First-principles data

| crystal | functional | binding energy for molecular adsorption [eV] | hydrogen transfer barrier ΔE‡ [eV] | binding energy of the dissociated state [eV] | energy of the intact adsorbate relative to the dissociated state [eV] |
|---|---|---|---|---|---|
| CH3SH/Ge(100) (Ge–Ge dimer site, strain ε = +3%) | PySCF (PBE-D3) | 0.894 | 0.0365 | 2.08 | 1.18 |
| AsH3 bound to a Ge homodimer on the (100) face of germanium | PySCF (PBE-D3) | 0.640 | 0.349 | 2.07 | 1.43 |